DFT-r2SCAN predicts that P₄TaVW₂ [C2] has a bulk resistivity at room temperature of 18.8 micro-ohm cm.